First-principles data

glassy InGaZnO4, Zn atom (bonded to 4 O; 3.67 Å from the defect) at interstitial H (charge -1; as a hydroxyl; nearest metals Ga at 2.7 Å, In at 2.8 Å, In at 2.8 Å, Zn at 2.9 Å and In at 2.9 Å)
functional: DFT (r2SCAN)
remark: not checked against measurements; a learned potential made the glass; it may ionize in a larger cell; metals trap two of the electrons, and in HSE06 such forms are almost never as stable as charge +1; without the cell's charged background, about 0.2 eV higher per unit of positive charge; with the core hole its sign may differ
initial-state Zn 1s binding-energy shift (relative to its element's mean in the defect-free film): 0.04 eV
initial-state Zn 1s binding-energy shift (relative to the same atom without the defect): -0.04 eV